We ran hybrid DFT (HSE06) on an O vacancy near the interface of orthorhombic HfO2(100) on amorphous SiO2 (0.3 Å into the orthorhombic HfO2 layer from interface 2, coordinated by 2 Hf plus 1 Si) (remark: one site in one model; the defect moves or rebonds away from this site; not converged with the cell's size; this method missed its lab check) and found that its E(+2/0) − E_v, orthorhombic HfO2 is 3.83 eV, its (+2/0) thermodynamic charge transition level referenced to the conduction-band minimum of orthorhombic HfO2, positive downward is 2.20 eV, its E_t − E_v (+2/0), a-SiO2 is 4.25 eV and its E_c − E(+2/0), amorphous SiO2 is 3.22 eV. We ran hybrid DFT (HSE06) on H interstitial defect in the vicinity of the orthorhombic HfO2(100)/a-Al2O3 interface (3.6 Å inside a-Al2O3 from interface 1, coordinated by 1 O (q = +1) or 2 Al (q = -1)) (remark: one site in one model; a metastable level; this method missed its lab check) and found that its E(0/-1) − E_v, orthorhombic HfO2 is 2.39 eV, its (0/-1) thermodynamic charge transition level referenced to the conduction-band minimum of orthorhombic HfO2, positive downward is 3.65 eV, its E_t − E_v (0/-1), a-Al2O3 is 1.95 eV and its E_c − E(0/-1), amorphous Al2O3 is 3.49 eV.